LAK with a full core hole on r2SCAN geometries predicts that an O atom (neighbours Zn at 2.10 Å (which has 4 O), In at 2.11 Å (4 O), In at 2.28 Å (5 O), In at 2.42 Å (5 O); 2.45 Å from the defect) at an O vacancy (charge 0; the missing O was bonded to 3 In; nearest metals In at 1.7 Å, In at 1.8 Å, In at 2.1 Å, Zn at 3.1 Å and In at 3.2 Å) in amorphous-phase InGaZnO$_4$ (1 eV broadening, energy scale calibrated to ZnO's measured peak) (remark: such values missed their lab check; a learned potential made the glass) has an onset of the O K-edge absorption (where the cross-section reaches 0.25 Mb) of 530.59 eV, a centroid of the O K-edge absorption (over 528 to 548 eV) of 537.88 eV, a peak energy of the O K-edge absorption (1st of 2 peaks) of 532.2 eV and a peak energy of the O K-edge absorption (2nd of 2 peaks) of 537.2 eV.